formula	space group	case	method	remark	result
Ga$_7$As$_2$Sb$_5$	No. 8	-	r2SCAN+D4	-	calculated HOMO-LUMO energy gap ΔE$_{HL}$ 0.000 eV
CsAuCdSe$_2$	No. 12	V$_\text{Au}$[0], 30-atom cell	DD-RSH-CAM	-	calculated HOMO-LUMO energy gap ΔE$_{HL}$ 0.000 eV; largest single-site spin moment (m$_{max}$) 0.295 μB
Sc$_2$CrH$_6$	No. 225	Mn$_\text{Cr}$, 1 in 4	HSE06	-	calculated HOMO-LUMO energy gap ΔE$_{HL}$ 0.000 eV
Ba2GeBi2	C2/m	Ca substituting for Ba (10-fold site), 1 in 12	HSE06	-	calculated HOMO-LUMO energy gap ΔE$_{HL}$ 0.063 eV
Sc$_2$VO$_5$	No. 82	-	HSE06	-	calculated HOMO-LUMO energy gap ΔE$_{HL}$ 0.484 eV; largest single-site spin moment (m$_{max}$) 1.018 μB
CuAsF5	C2/c	O substituting for F (next to 1 As), 1 in 20	HSE06+D3(BJ)	not the ground state	calculated HOMO-LUMO energy gap ΔE$_{HL}$ 1.828 eV; total magnetization of the cell 4.999 μB; largest single-site spin moment (m$_{max}$) 1.047 μB
AgRhF$_4$	No. 14	Co$_\text{Rh}$, 1 in 4	HSE06	-	calculated HOMO-LUMO energy gap ΔE$_{HL}$ 1.787 eV; total magnetization of the cell 4 μB; largest single-site spin moment (m$_{max}$) 3.238 μB
Sr$_2$MoO$_5$	No. 12	Cr$_\text{Mo}$, 1 in 4	HLE17	-	calculated HOMO-LUMO energy gap ΔE$_{HL}$ 0.829 eV
ZrS$_2$I$_2$	No. 12	Zr$_\text{S}$[0] (site 1 of 2), 30-atom cell	HSE06+D3(BJ)	-	calculated HOMO-LUMO energy gap ΔE$_{HL}$ 0.875 eV; total magnetization of the cell 2 μB; largest single-site spin moment (m$_{max}$) 1.033 μB
FeAs2O	Pmc21	neutral O interstitial, 32-atom cell	SOGGA	-	calculated HOMO-LUMO energy gap ΔE$_{HL}$ 0.000 eV
In4Ga2As3Sb3	P1	Cd substituting for Ga (next to 1 As and 3 Sb), 1 in 6	HSE06	-	calculated HOMO-LUMO energy gap ΔE$_{HL}$ 0.000 eV
ZnGeSn2O6	R3	Al substituting for Zn, 1 in 4	HSE06	-	calculated HOMO-LUMO energy gap ΔE$_{HL}$ 0.000 eV
Cu2CdGeSe2Te2	C2	Pb substituting for Ge, 1 in 4	HSE06	-	calculated HOMO-LUMO energy gap ΔE$_{HL}$ 0.447 eV
InSb5Te9	P1	-	LDA	-	calculated HOMO-LUMO energy gap ΔE$_{HL}$ 0.000 eV
kesterite Cu2ZnSnSe4	I-4	Y substituting for Sn, 1 in 4	HSE06	-	calculated HOMO-LUMO energy gap ΔE$_{HL}$ 0.000 eV
Cd3Zn5S5Se3	Pm	P substituting for Se (next to 3 Cd and 1 Zn), 1 in 6	HSE06	-	calculated HOMO-LUMO energy gap ΔE$_{HL}$ 0.000 eV
Y$_8$CGe$_3$Te$_4$	No. 166	V$_\text{Te}$[0] (site 1 of 2), 32-atom cell	r2SCAN+rVV10	-	calculated HOMO-LUMO energy gap ΔE$_{HL}$ 0.000 eV
In$_7$AlSb$_8$	No. 38	Al$_\text{In}$[0] (site 2 of 4), 32-atom cell	AM05	-	calculated HOMO-LUMO energy gap ΔE$_{HL}$ 0.000 eV
HfSn$_3$S$_7$Se	No. 8	-	LDA	-	calculated HOMO-LUMO energy gap ΔE$_{HL}$ 0.051 eV
CuInTe$_2$ (copper indium ditelluride)	No. 122	Al$_\text{In}$, 1 in 8	PBEsol	-	calculated HOMO-LUMO energy gap ΔE$_{HL}$ 0.163 eV
wolframite-type magnesium wolframate	No. 13	Co$_\text{W}$, 25% Co	r2SCAN	-	calculated HOMO-LUMO energy gap ΔE$_{HL}$ 0.577 eV
β-plumbic oxide	-	Fe$_\text{Pb}$, 1 in 8	HSE06	doubtful: the moment doesn't fit the electron count, so bands are partly filled on this k-mesh	calculated HOMO-LUMO energy gap ΔE$_{HL}$ 0.000 eV; total magnetization of the cell 3.75 μB; largest single-site spin moment (m$_{max}$) 3.526 μB
Sn$_2$GeSi	No. 24	Bi$_\text{Sn}$ (next to 2 Ge and 2 Sn), 1 in 16	SCAN+rVV10	-	calculated HOMO-LUMO energy gap ΔE$_{HL}$ 0.000 eV
In$_3$AsSSe$_2$	No. 31	Sb$_\text{As}$, 1 in 4	PBEsol+D3(BJ)	-	calculated HOMO-LUMO energy gap ΔE$_{HL}$ 0.097 eV